Q: What does PBEsol+D3(BJ) give for LaZn3PbSi [P63/mmc] (remark: doubtful)?
A: The DOS within ~0.4 eV of E$_F$ is 0.465 states/eV per atom.

Task: estimate the r2SCAN meta-GGA result for neutral antisite Re on the Ta sublattice (ReTa) in TaRe [Cmmm] (32-atom cell).
Answer: DOS within ~0.4 eV of E$_F$ 0.535 states/eV per atom

Task: estimate the vdW-DF2 result for CrPtSe$_4$ [P$\bar{3}$m1].
Answer: DOS within ~0.4 eV of E$_F$ 0.352 states/eV per atom, near-E$_F$ spin polarization 46.26 % and maximum atom-resolved spin moment 2.747 μB

Q: What does GFN1-xTB (tight binding) give for LiTi$_3$S$_6$ [P$\bar{3}$m1] (remark: doubtful: it relaxed to a cell whose proportions differ from the given one's by over 8%)?
A: The DOS within ~0.4 eV of E$_F$ is 0.820 states/eV per atom.

Task: estimate the DFT (PBE) result for a (11$\bar{2}$0) slab of niccolite (NiAs) (5.5 Å film).
Answer: DOS within ~0.4 eV of E$_F$ 0.672 states/eV per atom

Q: What does SCAN give for Ni$_3$IrSi$_4$ [Pm]?
A: The DOS within ~0.4 eV of E$_F$ is 0.266 states/eV per atom.

Q: What does PBE+D3 give for ordered Cd$_{2.5}$Zn$_{0.5}$PBi [Cmmm]?
A: The DOS within ~0.4 eV of E$_F$ is 0.169 states/eV per atom.

Q: What does optB88-vdW give for As incorporated on the Ge sublattice (AsGe) (site 2 of 5) in ordered Sn$_{0.5}$Ge$_{0.5}$ [Imm2] (10% As)?
A: The DOS within ~0.4 eV of E$_F$ is 0.202 states/eV per atom.

Q: What does DFT (PBE) give for TaSiC2 [P63mc]?
A: The DOS within ~0.4 eV of E$_F$ is 0.346 states/eV per atom.

Task: estimate the optB88-vdW result for Ni incorporated on the In sublattice (NiIn) in ordered In$_{0.5}$Ga$_{0.5}$Te [R$\bar{3}$m] (1 in 7).
Answer: DOS within ~0.4 eV of E$_F$ 0.329 states/eV per atom

Task: estimate the DFT-LDA result for NbWS$_4$ [P$\bar{6}$m2] (under +3% of biaxial strain in the (0001) plane) (remark: doubtful).
Answer: DOS within ~0.4 eV of E$_F$ 0.373 states/eV per atom

Q: What does DFT (PBE) give for neutral C at an interstitial site (C$_{\mathrm{i}}$) in Cu3Au-type PtNi$_3$ (32-atom cell)?
A: The DOS within ~0.4 eV of E$_F$ is 1.460 states/eV per atom, the near-E$_F$ spin polarization is -44.88 %, the total magnetic moment per cell is 15.07 μB and the maximum atom-resolved spin moment is 0.693 μB.

Q: What does DFT (PBE) give for a neutral Os monovacancy (v$_{\mathrm{Os}}$) in Ta$_2$VOs [Fm$\bar{3}$m] (32-atom cell)?
A: The DOS within ~0.4 eV of E$_F$ is 0.867 states/eV per atom.

Task: estimate the DFT-LDA result for a neutral Ir vacancy in IrPdGe [P4/nmm] (24-atom cell).
Answer: DOS within ~0.4 eV of E$_F$ 0.629 states/eV per atom

Q: What does DFT (PBE) give for a neutral Mo monovacancy (VMo) in MoGeSi [I4mm] (27-atom cell)?
A: The DOS within ~0.4 eV of E$_F$ is 0.195 states/eV per atom.

Task: estimate the DFT-LDA result for Ti$_4$Ta$_2$NbMoC$_8$ [Pm].
Answer: DOS within ~0.4 eV of E$_F$ 0.333 states/eV per atom

Task: estimate the DFT (PBE) result for Fe substituting for Ni in NiSbS [P213] (1 in 8) (remark: doubtful).
Answer: DOS within ~0.4 eV of E$_F$ 0.494 states/eV per atom

Q: What does DFT-LDA give for Nb substituting for W in WMo2 [P-3m1] (under +1.2% of biaxial strain in the (0001) plane ({111} on the underlying cubic axes), 25% Nb)?
A: The DOS within ~0.4 eV of E$_F$ is 0.573 states/eV per atom.

Task: estimate the rSCAN result for Hg substituting for In (site 1 of 6) in In6PAs3Sb2 [P3m1] (16.7% Hg).
Answer: DOS within ~0.4 eV of E$_F$ 0.462 states/eV per atom

Q: What does DFT-LDA give for Bi incorporated on the Nb sublattice (BiNb) in Nb$_2$CN [R$\bar{3}$m] (1 in 14)?
A: The DOS within ~0.4 eV of E$_F$ is 0.330 states/eV per atom.

Task: estimate the r2SCAN meta-GGA result for orthorhombic OsB$_2$ [Pmmn].
Answer: DOS within ~0.4 eV of E$_F$ 0.201 states/eV per atom

Q: What does PBE+D3(BJ) give for S incorporated on the Se sublattice (SSe) in Cu$_3$SbSe$_4$ [I$\bar{4}$2m] (1 in 16)?
A: The DOS within ~0.4 eV of E$_F$ is 0.452 states/eV per atom.

Q: What does r2SCAN meta-GGA give for CoAgCu$_2$ [P3m1]?
A: The DOS within ~0.4 eV of E$_F$ is 0.453 states/eV per atom, the near-E$_F$ spin polarization is -42.01 % and the maximum atom-resolved spin moment is 2.070 μB.

Q: What does DFT (PBEsol) give for the NiAs-type CrTe (11$\bar{2}$0) surface [P6$_3$/mmc] (4.0 Å film) (remark: doubtful)?
A: The DOS within ~0.4 eV of E$_F$ is 0.814 states/eV per atom and the near-E$_F$ spin polarization is 60.83 %.

Task: estimate the DFT (PBE) result for Ta$_5$Al$_2$C$_3$ [R$\bar{3}$m].
Answer: DOS within ~0.4 eV of E$_F$ 0.252 states/eV per atom

Q: What does DFT-LDA give for InTe [Fm$\bar{3}$m]?
A: The DOS within ~0.4 eV of E$_F$ is 0.398 states/eV per atom.

Q: What does DFT (PBEsol) give for Li$_5$Bi [R32]?
A: The DOS within ~0.4 eV of E$_F$ is 0.398 states/eV per atom.

Task: estimate the DFT (PBEsol) result for substitutional Si (SiGe) in Ge [Ia$\bar{3}$] (1 in 32).
Answer: DOS within ~0.4 eV of E$_F$ 0.219 states/eV per atom

Task: estimate the PBE+D3(BJ) result for a neutral S monovacancy (VS) (site 6 of 8) in NbWMo$_2$S$_8$ [P1] (24-atom cell) (remark: doubtful: it relaxed to a cell whose proportions differ from the given one's by over 8%).
Answer: DOS within ~0.4 eV of E$_F$ 0.243 states/eV per atom

Task: estimate the DFT (PBEsol) result for TaNb2Ru9 [P-3m1].
Answer: DOS within ~0.4 eV of E$_F$ 1.099 states/eV per atom

Task: estimate the r2SCAN meta-GGA result for C14 Mg$_2$Y [P6$_3$/mmc].
Answer: DOS within ~0.4 eV of E$_F$ 0.935 states/eV per atom

Q: What does DFT (PBE) give for Hf substituting for Zr in ZrTiN2 [P3m1] (1 in 9)?
A: The DOS within ~0.4 eV of E$_F$ is 0.292 states/eV per atom.